{"compound": "reaction Co(iPr-dad)2* → Co(iPr-dad)* + iPr-dad* on Si-terminated CoSi2(111) precovered with 6.1 H per nm²", "system": "1.49 nm² cell, iPr-dad: 1,4-diisopropyl-1,4-diazabutadiene", "method": "RPBE//rev-vdW-DF2", "remark": "a structure isn't fully relaxed; any barrier to entering the layer is left out", "transition-state energy relative to the gas-phase reactant [eV]": 2.45}
{"compound": "reaction CoCp(CO)2* → Co(cyclo[CCHCHCHCH])(CO)2* + H* on Co/Si-terminated CoSi(100) precovered with 1.9 (Cp) per nm²", "system": "1.56 nm² cell", "method": "RPBE//rev-vdW-DF2", "transition-state energy relative to the gas-phase reactant [eV]": 0.41, "ETS(covered) − ETS(clean), both relative to the gas phase [eV]": 0.86}
{"compound": "MoO2F2* dissociation to MoO2F* + F* on NH/Mo(110) with 10.7 NH species/nm²", "system": "1.12 nm² cell", "method": "RPBE//rev-vdW-DF2", "remark": "the barrier may be too high, as the path starts above the reactants' lowest state; the layer rearranges into a higher form than its reference, and a lower one may exist", "transition-state energy relative to the gas-phase reactant [eV]": 0.05, "ETS(covered) − ETS(clean), both relative to the gas phase [eV]": 2.07}
{"compound": "reaction Ru(PhEt)(chd)* → Ru(cyclo[C(CH2CH2)CHCHCHCHCH])(chd)* + H* on Ru(10-15) precovered with 11.8 H per nm²", "system": "1.69 nm² cell, PhEt: ethylbenzene, chd: 1,3-cyclohexadiene", "method": "RPBE//rev-vdW-DF2", "remark": "any barrier to entering the layer is left out", "transition-state energy relative to the gas-phase reactant [eV]": 0.76}
{"compound": "cleavage of SiHCl3* into SiCl3* + H* on a Mo3Si(110) slab terminated by Si and pre-covered by 3.0 CO per nm²", "system": "1.35 nm² cell", "method": "rev-vdW-DF2", "remark": "this method missed its lab check on clean surfaces' barriers; any barrier to entering the layer is left out", "transition-state energy relative to the gas-phase reactant [eV]": -0.47}
{"compound": "HCOOH* → COOH* + H* step on iridium(111) carrying 2.5 preadsorbed N,N'-dimethylacetamidinate (Me-amd) ligands per nm²", "system": "1.61 nm² cell, Me-amd: N,N'-dimethylacetamidinate", "method": "rev-vdW-DF2", "remark": "this method missed its lab check on clean surfaces' barriers; any barrier to entering the layer is left out", "transition-state energy relative to the gas-phase reactant [eV]": -0.16}
{"compound": "SiH2Cl2* dissociation into SiH2Cl* and Cl* on Si-terminated TaSi2(10-12) with 15.7 preadsorbed F atoms per nm²", "system": "1.53 nm² cell", "method": "RPBE//rev-vdW-DF2", "remark": "the layer has a lower arrangement that the search missed; the surface itself rearranges; counts from the reactant's rearranged layer; the top may be too high, as its layer is in a higher form than the reactant's; the search may have missed a lower arrangement of the layer; may include a further rebuilding of the surface", "transition-state energy relative to the gas-phase reactant [eV]": 3.93}
{"compound": "Rh(CH2CHCH2)3* dissociation to Rh(CH2CHCH2)2(CH2CHCH)* + H* at the (100) surface of rhodium", "method": "RPBE//rev-vdW-DF2", "remark": "it probably has a faster way to split", "transition-state energy relative to the gas-phase reactant [eV]": -1.22}